## low-density amorphous InGaZnO4 (4.75 g/cm³), Zn atom (bonded to 4 O; 3.85 Å from the defect) at an O vacancy holding one H (charge -1; as H on metal; the missing O was bonded to 2 In and 1 Ga; nearest metals Ga at 1.6 Å, In at 2.3 Å, Ga at 3.3 Å, In at 3.6 Å and In at 3.7 Å)
HSE06 on r2SCAN geometries results
remark: such values missed their lab check; a learned potential made the glass; metals trap two of the electrons, and in HSE06 such forms are almost never as stable as charge +1
⁶⁷Zn NQCC (C_Q): -16.6 MHz